formula  case  theory  remark  log10 of the rate of crossing the barrier in s⁻¹ (from the gas at 1 Torr, per free site, 100 °C)  log10 of the rate of crossing the barrier in s⁻¹ (from the gas at 1 Torr, per free site, 200 °C)  log10 of the rate of crossing the barrier in s⁻¹ (from the gas at 1 Torr, per free site, 300 °C)  log10 of the rate of crossing the barrier in s⁻¹ (from the gas at 1 Torr, per free site, 400 °C)  log10 of the rate constant of crossing the barrier in s⁻¹ (from the adsorbed state, 100 °C)  log10 of the rate constant of crossing the barrier in s⁻¹ (from the adsorbed state, 200 °C)
α-cristobalite SiO2(101) with 4.9 single silanols per nm²  reaction O-WCl5* + H2O → O-WCl4(OH)* + HCl (co-reactant's ligand exchange; following O-H* + WCl6 → O-WCl5* + HCl; the grafted W is bonded to one O of the surface), 1.63 nm² cell  transition-state theory on RPBE//r2SCAN+rVV10  r2SCAN+rVV10 missed its lab check on barriers  -12.1  -9.3  -7.4  -6.0  -5.6  -1.8